First-principles data

r²SCAN+rVV10 gives monoclinic Pb3Se4 (P2_1) a magnetic moment per atom of 0.00 μB/atom.

HSE06 predicts that Cu3GeO5 (P-1) has a magnetic moment per atom of 0.00 μB/atom.

r²SCAN predicts that Cu2HfO3 (P-1) has a magnetic moment per atom of 0.00 μB/atom.

r²SCAN gives trigonal MgHf2Ta2C2 (P-3m1) a magnetic moment per atom of 0.00 μB/atom.